Calculated properties

ScNbIr2Sb2 [Pmn2_1, No. 31] by r2SCAN → highest polar longitudinal frequency 275 cm-1
HgSbAs [R3m, No. 160] by r2SCAN with spin–orbit coupling (remark: The undoped crystal's own electrons and holes change the coefficient by 10 μV/K or more up to 10²¹ per cm³ at 300 K, up to 10²¹ at 600 K and up to 10²¹ at 900 K, and the second set's often at heavier doping and lower temperature too. Those values, of which some even have their sign reversed, hang on the overlap, and on giving electrons and holes the same relaxation time. r2SCAN can close a real gap. HSE06 gives these bands no gap) → undoped Seebeck coefficient with scattering by density of states (300 K) 5 μV/K, undoped Seebeck coefficient with scattering by density of states (600 K) 14 μV/K, undoped Seebeck coefficient with scattering by density of states (900 K) 20 μV/K